Calculated properties

## In3Rh [Cmcm, #63], at p = 4 GPa
OFR2 results
theoretical E_g: 0.00 eV